CuCaF4 [I4/mcm, tetragonal], neutral Ca vacancy, 24 atoms/cell
functional: revPBE+D3
theoretical widest gap near the Fermi level: 4.797 eV
theoretical gap between filled and empty levels: 0.000 eV

NbGaO4 [Cmmm, orthorhombic], (010)-oriented surface, 10.0 Å thick layer
functional: r2SCAN meta-GGA
ionization energy: 7.52 eV

In2Ga3AlAs6 [P3m1], Ge substituting for Al, 1 in 4
functional: r2SCAN meta-GGA
lattice constant a: 4.113 Å
lattice constant c: 20.30 Å
mean distance from the doped site to its 4 nearest neighbours: 2.536 Å
change in volume per atom: 0.568 %

InAs [Pa-3, cubic], Zn dopant on an In site, 1 in every 16 substituted
functional: DFT (PBEsol)
substitution energy: 0.27 eV

dhcp La, (0001)-oriented surface, 21.2 Å thick layer
functional: CHGNet 0.3.0 (machine-learned potential)
surface energy: 0.45 J/m²

AuCdSn8 [C222], (010) surface, 17.7 Å film
functional: DFT (PBEsol)
remark: doubtful
density of states within about 0.2 eV of the Fermi level: 0.387 states/eV per atom

β-Li3PO4 [Pmn21], neutral O vacancy (site 1 of 3), 32-atom cell, from the pure elements
functional: DFT-LDA
remark: doubtful: it includes the strain energy of another functional's geometry
formation energy: 5.62 eV

rhombohedral CoLaO3, neutral Co vacancy, 40 atoms/cell
functional: HSEsol
remark: doubtful
net spin moment of the cell: 11 μB
largest spin moment on one atom: 1.949 μB

Cu [Fm-3m], (111) surface, 12.6 Å film
functional: DFT (PBEsol)
surface energy: 2.02 J/m²
experimental value: Cu (Fm-3m): mean surface energy = 1.65 J/m² (solid-vapour)

TiHfSi4 [Amm2, orthorhombic]
functional: DFT (PBE)
volume: 15.4 Å³ per atom

NiAs-type NiBi [P63/mmc], As substituting for Bi, 1 in 16
functional: DFT (PBE)
density of states within about 0.4 eV of the Fermi level: 0.606 states/eV per atom

TaZrB2 [R-3m, rhombohedral]
functional: DFT (PBE)
theoretical band gap: 0.00 eV

Mo3TaS8 [P-6m2, hexagonal]
functional: r2SCAN+D3(BJ)
density of states within about 0.4 eV of the Fermi level: 0.177 states/eV per atom

AlGaInP3 [Imm2, orthorhombic], (010)-oriented surface, 9.9 Å thick layer
functional: PBE+D3(BJ)
electron affinity: 4.40 eV

HfSSe [C2/m, monoclinic], two-dimensional crystal, thickness of 3 layers
functional: r2SCAN+D3(BJ)
theoretical smallest direct gap: 1.171 eV

BaSeS [Cc, monoclinic], (010)-oriented surface, 4.9 Å thick layer
functional: HSE06@PBE
theoretical band gap: 2.69 eV